First-principles data

DFT-PBEsol gives Sc3HfCu2 in P4mm, No. 99 an atomic volume of 18.7 Å^3/atom.
PET-MAD-S 1.6 (machine-learned potential) predicts that Zn4CdIn3Ga4 in I4mm, No. 107 has an atomic volume of 19.2 Å^3/atom.
DFT-r2SCAN predicts that RuNiCuAl2 in I4mm, No. 107 has an atomic volume of 12.4 Å^3/atom.
DFT-HSE06 predicts that Ga2SbP in Pmc21 has an atomic volume of 24.3 Å^3/atom.
DFT-PBEsol gives Rb2Ga2As2O in C2/m, No. 12 an atomic volume of 24.0 Å^3/atom.
DFT-PBEsol gives ZrTaAlC in Imm2, No. 44 an atomic volume of 15.4 Å^3/atom.
DFT-r2SCAN gives CoPtPdNi5 in P4/mmm an atomic volume of 11.9 Å^3/atom.
DFT-PBEsol predicts that TaNbN2 in P-6m2 has an atomic volume of 10.6 Å^3/atom.